Simulation summary

## Y4ZnS3 (I4/mmm)
DFT (r2SCAN) results
modulus of elasticity in shear: 52.6 GPa
elastic modulus (E): 130 GPa
Poisson's ratio: 0.24
density: 4.86 g/cm3
bulk modulus: 83.9 GPa
A^U: 0.89